With GGA-PBEsol, we obtain for polar orthorhombic (Pca21) Hf₀.₇₅Zr₀.₂₅O₂ with Ca on 6.25% of the cation sites and compensating vacancies on 3.12% of the O sites (fully relaxed, one Hf₂₃Zr₇Ca₂O₆₂ SQS, uniform switching through the tetragonal P4_2/nmc structure) (remark: the same calculation in r2SCAN+rVV10 missed its lab check; the tetragonal structure is distorted; real films switch at far lower fields) an intrinsic coercive field from the path's steepest slope (forward) of 13.0 MV/cm and an intrinsic coercive field from the path's steepest slope (backward) of 9.6 MV/cm. Calculations on polar orthorhombic (Pca21) Hf₀.₂₅Zr₀.₇₅O₂ with Sc on 6.25% of the cation sites and compensating vacancies on 1.56% of the O sites (stress-free boundary conditions, one quasirandom Zr₂₃Hf₇Sc₂O₆₃ simulation cell, whole-cell polarization switching that swaps polar and spacer layers) with GGA-PBEsol (remark: the same calculation in r2SCAN+rVV10 missed its lab check; real films switch at far lower fields) yield an intrinsic coercive field from the path's steepest slope (forward) of 9.7 MV/cm and an intrinsic coercive field from the path's steepest slope (backward) of 8.6 MV/cm. Calculations on polar orthorhombic (Pca21) Hf₀.₅Zr₀.₅O₂ ((011) epitaxial film, biaxial strain of -2%, alloy modelled by one Hf₁₆Zr₁₆O₆₄ SQS, spatially uniform switching by oxygen transit through the metal planes, via Pbcm) with LDA (remark: the same calculation in r2SCAN+rVV10 missed its lab check; real films switch at far lower fields) yield an intrinsic coercive field from the path's steepest slope (forward) of 19.5 MV/cm and an intrinsic coercive field from the path's steepest slope (backward) of 19.6 MV/cm. With GGA-PBEsol, we obtain for polar orthorhombic (Pca21) ZrO2 with In on 6.25% of the cation sites and compensating vacancies on 1.56% of the O sites ((111) film at -2% biaxial strain, one quasi-random Zr30In2O63 cell, uniform polarization reversal with the polar and spacer layers swapping roles) (remark: the same calculation in r2SCAN+rVV10 missed its lab check; real films switch at far lower fields) an intrinsic coercive field from the path's steepest slope (forward) of 6.9 MV/cm and an intrinsic coercive field from the path's steepest slope (backward) of 4.9 MV/cm. With r2SCAN+rVV10, we obtain for polar orthorhombic Hf₀.₂₅Zr₀.₇₅O₂ (space group 29) with a cation-site Ti fraction of 3.12% (stress-free boundary conditions, one quasirandom Zr₂₄Hf₇TiO₆₄ simulation cell, whole-cell polarization switching that swaps polar and spacer layers) (remark: this method missed its lab check; another path to the same state is lower; real films switch at far lower fields) an intrinsic coercive field from the path's steepest slope (forward) of 15.5 MV/cm and an intrinsic coercive field from the path's steepest slope (backward) of 15.5 MV/cm. Calculations on Al- and Nb-codoped o-HfO₂ (Pca2₁), Al at 6.25% and Nb at 6.25% of the cation sublattice (film orientation (001), biaxial strain -2%, one Hf₂₈Al₂Nb₂O₆₄ SQS, switching path: uniform, polar ↔ spacer layer swap) with GGA-PBEsol (remark: the same calculation in r2SCAN+rVV10 missed its lab check; real films switch at far lower fields) yield an intrinsic coercive field from the path's steepest slope (forward) of 16.6 MV/cm and an intrinsic coercive field from the path's steepest slope (backward) of 15.5 MV/cm. With LDA, we obtain for polar orthorhombic (Pca21) HfO₂ with Sc on 6.25% of the cation sites and compensating vacancies on 1.56% of the O sites (film orientation (001), biaxial strain -2%, one Hf₃₀Sc₂O₆₃ SQS, switching path: uniform, polar ↔ spacer layer swap) (remark: the same calculation in r2SCAN+rVV10 missed its lab check; real films switch at far lower fields) an intrinsic coercive field from the path's steepest slope (forward) of 14.7 MV/cm and an intrinsic coercive field from the path's steepest slope (backward) of 13.6 MV/cm. With LDA, we obtain for wurtzite GaN co-doped with Sr (4.17% of cation sites) and Sn (4.17% of cation sites) (zero stress, single Ga₄₄Sr₂Sn₂N₄₈ SQS, homogeneous polarization switching via the nonpolar h-BN-like phase) (remark: the same calculation in r2SCAN+rVV10 missed its lab check; real films switch at far lower fields) an intrinsic coercive field from the path's steepest slope (forward) of 39.4 MV/cm and an intrinsic coercive field from the path's steepest slope (backward) of 38.9 MV/cm. Calculations on polar orthorhombic (Pca21) Hf₀.₅Zr₀.₅O₂ with Mg on 6.25% of the cation sites and compensating vacancies on 3.12% of the O sites (film orientation (001), biaxial strain +2%, one Hf₁₅Zr₁₅Mg₂O₆₂ SQS, switching path: uniform, polar ↔ spacer layer swap) with LDA (remark: the same calculation in r2SCAN+rVV10 missed its lab check; real films switch at far lower fields) yield an intrinsic coercive field from the path's steepest slope (forward) of 27.3 MV/cm and an intrinsic coercive field from the path's steepest slope (backward) of 23.1 MV/cm. Calculations on aluminum- and titanium-doped Pca2_1 Hf₀.₅Zr₀.₅O₂ with the two dopants on 6.25% and 3.12% of the cation sites respectively and 1.56% of the O sites vacant for charge compensation (stress-free boundary conditions, one quasirandom Zr₁₅Hf₁₄Al₂TiO₆₃ simulation cell, whole-cell polarization switching that swaps polar and spacer layers) with GGA-PBEsol (remark: the same calculation in r2SCAN+rVV10 missed its lab check; real films switch at far lower fields) yield an intrinsic coercive field from the path's steepest slope (forward) of 7.7 MV/cm and an intrinsic coercive field from the path's steepest slope (backward) of 6.2 MV/cm. With LDA, we obtain for polar orthorhombic HfO₂ (space group 29) with a cation-site Sn fraction of 6.25% ((001) film with ε_xx = ε_yy = 0% in the film plane, one Hf₃₀Sn₂O₆₄ SQS supercell, all polar units switched together via the tetragonal phase) (remark: the same calculation in r2SCAN+rVV10 missed its lab check; real films switch at far lower fields) an intrinsic coercive field from the path's steepest slope (forward) of 20.2 MV/cm and an intrinsic coercive field from the path's steepest slope (backward) of 19.4 MV/cm. With r2SCAN+rVV10, we obtain for wurtzite Al₀.₇₅Sc₀.₂₅N co-doped with Mg (2.08% of cation sites) and Zr (2.08% of cation sites) (zero stress, single Al₃₄Sc₁₂ZrMgN₄₈ SQS, homogeneous polarization switching via the nonpolar h-BN-like phase) (remark: this method missed its lab check; real films switch at far lower fields) an intrinsic coercive field from the path's steepest slope (forward) of 16.1 MV/cm and an intrinsic coercive field from the path's steepest slope (backward) of 15.1 MV/cm. With r2SCAN+rVV10, we obtain for polar orthorhombic (Pca21) HfO₂ with Be on 3.12% of the cation sites and compensating vacancies on 1.56% of the O sites ((111) epitaxial film, biaxial strain of 0%, alloy modelled by one Hf₃₁BeO₆₃ SQS, spatially uniform switching by oxygen transit through the metal planes, via Pbcm) (remark: this method missed its lab check; real films switch at far lower fields) an intrinsic coercive field from the path's steepest slope (forward) of 25.8 MV/cm and an intrinsic coercive field from the path's steepest slope (backward) of 18.1 MV/cm. Calculations on polar orthorhombic (Pca21) HfO2 with In on 6.25% of the cation sites and compensating vacancies on 1.56% of the O sites ((111) film at +2% biaxial strain, one quasi-random Hf30In2O63 cell, uniform polarization reversal with the polar and spacer layers swapping roles) with r²SCAN (remark: the same calculation in r2SCAN+rVV10 missed its lab check; another path to the same state is lower; real films switch at far lower fields) yield an intrinsic coercive field from the path's steepest slope (forward) of 10.4 MV/cm and an intrinsic coercive field from the path's steepest slope (backward) of 11.9 MV/cm. Calculations on polar orthorhombic (Pca21) Hf₀.₅Zr₀.₅O₂ with Be on 3.12% of the cation sites and compensating vacancies on 1.56% of the O sites ((111) epitaxial film, biaxial strain of -2%, alloy modelled by one Zr₁₆Hf₁₅BeO₆₃ SQS, spatially uniform switching by oxygen transit through the metal planes, via Pbcm) with r²SCAN (remark: the same calculation in r2SCAN+rVV10 missed its lab check; real films switch at far lower fields) yield an intrinsic coercive field from the path's steepest slope (forward) of 15.4 MV/cm and an intrinsic coercive field from the path's steepest slope (backward) of 16.7 MV/cm.